Formula & Space group & Case & Functional & Remark & Result & measured \\
\hline
NiSiP2 & P-4m2 & - & GAM & - & bulk modulus B 109 GPa & - \\
B1 TlCl & - & - & DD-r2SCANH & - & computed smallest valence-to-conduction band gap at the same k-point 3.634 eV & TlCl (Pm-3m): smallest direct gap = 3.42 eV \\
ZrTiV3Pt & R3m & - & vdW-DF-C09 & - & computed E$_{g}$ 0.00 eV & - \\
Al2 Cu1 Ni1 & #67 & - & DFT-LDA & - & D(E) averaged from about 0.2 eV below to about 0.2 eV above E$_{F}$ 0.313 states/eV per atom & - \\
SrCaIr3Rh & R3m & - & r²SCAN & - & V/N 18.5 Å^3/atom & - \\
C$_{2}$H$_{4}$N$_{2}$Te$_{2}$ & #14 & - & HSE06+D3(BJ) & - & CBM effective mass 1.01 m_0 & - \\
Al3 Au1 Nb2 & #166 & fixed Nb$_{2}$NiAl$_{3}$ cell & GGA-PBEsol & - & modulus of rigidity (Hill average) 140.2 GPa; Hill-averaged Young's modulus 349.5 GPa; elastic stiffness coefficient c$_{11}$ 384.9 GPa; elastic stiffness coefficient c$_{12}$ 112.0 GPa; elastic stiffness coefficient c$_{13}$ 152.9 GPa; elastic stiffness coefficient c$_{33}$ 485.6 GPa & - \\
Ba3 O8 V2 & #166 & - & r²SCAN & doubtful: it includes the strain energy of another functional's geometry & formation energy -3.18 eV/atom & - \\
Cd1 N2 Zr1 & #156 & fixed ZnZrN$_{2}$ cell & r²SCAN & - & computed E$_{g}$ 2.44 eV & - \\
HfNiSiAs & P4/nmm & - & r²SCAN & - & net magnetic moment μ 0.11 μ_B/atom & - \\
La1 O6 Ru1 Sb1 & #149 & - & GGA-PBEsol & - & a-axis length 5.274 angstrom; c-axis length 5.127 angstrom; mass density 6.154 g/cm³; average distance from each atom to its closest neighbor 2.036 angstrom & - \\
Ge1 Mn1 Zn1 & #129 & - & GGA-PBEsol & not the ground state & net magnetic moment μ 0.61 μ_B/atom & - \\